Crystal  Case  Functional  Remark  Initial-state In 1s binding-energy shift (relative to its element's mean in the defect-free film) [eV]  Initial-state In 1s binding-energy shift (relative to the same atom without the defect) [eV]
amorphous InGaZnO4 with a low mass density of 5.53 g cm⁻³  In atom (bonded to 5 O; 3.27 Å from the defect) at an O vacancy (charge 0; the missing O was bonded to 2 In and 2 Ga; nearest metals Ga at 1.7 Å, In at 1.8 Å, In at 2.4 Å, Ga at 2.5 Å and In at 3.3 Å)  r2SCAN  not checked against measurements; a learned potential made the glass; with the core hole its sign may differ  -0.01  0.05